Computed values

When a nearest-neighbor V_Zn–Li_Zn pair in ZnO (charge -2, spin 1/2, about C1 symmetry, nucleus: Zn with 4 O at 1.93 to 1.99 Å, 3.48 Å from the atom with the most spin) is calculated with PBEsol on HSE06 geometries, the ⁶⁷Zn quadrupolar coupling constant CQ is -8.89 MHz and the spin-up minus spin-down electron count in the atom's Voronoi cell is 0.002 electrons.